* adsorbed CH3C(CH2)CH3 on Mo(321): detailed balance with unit sticking on r2SCAN+rVV10//rev-vdW-DF2 (remark: the same calculation in rev-vdW-DF2 missed its lab check on binding energies) log10 of the desorption rate constant in s⁻¹ at 200 °C -3.6, log10 of the desorption rate constant in s⁻¹ at 300 °C 0.0, log10 of the desorption rate constant in s⁻¹ at 400 °C 2.4
* MoO2I2 adsorbed on Si-terminated hexagonal MoSi2(10-11): detailed balance with unit sticking on rev-vdW-DF2 (remark: this method missed its lab check on binding energies) log10 of the desorption rate constant in s⁻¹ at 200 °C -19.0, log10 of the desorption rate constant in s⁻¹ at 300 °C -12.5, log10 of the desorption rate constant in s⁻¹ at 400 °C -7.9